We ran harmonic transition-state theory on r2SCAN+rVV10//rev-vdW-DF2 on HN(CH3)2* dissociation to CH3NHCH2* + H* at the (0001) surface of ruthenium (remark: the same calculation in rev-vdW-DF2 missed its lab check on barriers) and found that its log10 of the forward rate constant in s⁻¹ at 200 °C is 7.0, its log10 of the forward rate constant in s⁻¹ at 300 °C is 8.0, its log10 of the forward rate constant in s⁻¹ at 400 °C is 8.7, its log10 of the reverse reaction rate per site in s⁻¹ at unit coverages and 300 °C is 3.8 and its log10 of the reactive uptake coefficient per gas-surface collision at T = 300 °C is 0.0.
We ran harmonic transition-state theory on optB88-vdW//rev-vdW-DF2 on the CHCCHCHCO* fragmentation step giving CCHCHCO* + CH* on an Mo(110) slab (remark: the same calculation in rev-vdW-DF2 missed its lab check on barriers) and found that its log10 of the forward rate constant in s⁻¹ at 200 °C is 5.0, its log10 of the forward rate constant in s⁻¹ at 300 °C is 6.5, its log10 of the forward rate constant in s⁻¹ at 400 °C is 7.5 and its log10 of the reverse reaction rate per site in s⁻¹ at unit coverages and 300 °C is 4.3.
We ran harmonic transition-state theory on r2SCAN+rVV10//rev-vdW-DF2 on the reaction Ru(OH)* + H* → Ru* + H2O* on Ru/Si-terminated CsCl-type RuSi(110) (remark: the same calculation in rev-vdW-DF2 missed its lab check on barriers; the saddle is only one stage's, and another may be higher; DFT didn't follow the whole path) and found that its log10 k_fwd (s⁻¹ per site, unit coverages) at 200 °C is 0.8, its log10 k_fwd (s⁻¹ per site, unit coverages) at 300 °C is 2.8, its log10 k_fwd (s⁻¹ per site, unit coverages) at 400 °C is 4.2 and its log10 of the reverse reaction rate per site in s⁻¹ at unit coverages and 300 °C is 6.7.
When the reaction cyclo[C(CH2CH3)(O)CHCHCHCH]* → CH3CH2C(O)CHCHCHCH* on Rh(111) is calculated with harmonic transition-state theory on optB88-vdW//rev-vdW-DF2 (remark: the same calculation in rev-vdW-DF2 missed its lab check on barriers), the log10 of the forward rate constant in s⁻¹ at 200 °C is 7.2, the log10 of the forward rate constant in s⁻¹ at 300 °C is 8.3, the log10 of the forward rate constant in s⁻¹ at 400 °C is 9.1 and the base-10 logarithm of the reverse reaction rate constant in s⁻¹ at 300 °C is 4.0.